Computed values

crystal & space group & case & method & E_form [eV per atom] & measured \\
\hline
VCo3 & No. 194 & - & vdW-DF-cx & -0.2 & - \\
Na2ZnGe2S6 & No. 9 & - & rev-vdW-DF2 & -0.7 & - \\
D019 Sc3In & - & - & r2SCAN meta-GGA & -0.4 & - \\
sodium iodide & No. 225 & at the r2SCAN+rVV10 geometry & RPA & -1.6 & formation enthalpy = -288 kJ/mol (298 K) \\
corrosive sublimate & No. 62 & at the r2SCAN+rVV10 geometry & RPA & -0.8 & formation enthalpy = -230.1 kJ/mol (orthorhombic, 298 K) \\
hexagonal Na3Sb & P63/mmc & - & vdW-DF-cx & -0.4 & formation enthalpy = -197.6 kJ/mol \\
BaFeF4 & No. 36 & - & HSEsol & -3.3 & - \\
bismuth zinc oxyborate & No. 32 & - & vdW-DF2 & -2.0 & - \\
Pb7Bi4Se13 & No. 12 & - & r2SCAN meta-GGA & -0.6 & - \\
livingstonite (HgSb4S8) & - & - & HSE06, corrected for spin-orbit coupling & -0.2 & - \\
rock salt europous oxide & - & - & vdW-DF3-opt2 & -3.0 & formation enthalpy = -590 kJ/mol \\
NaYbP2S6 & No. 2 & - & HSE06 hybrid DFT & -0.9 & - \\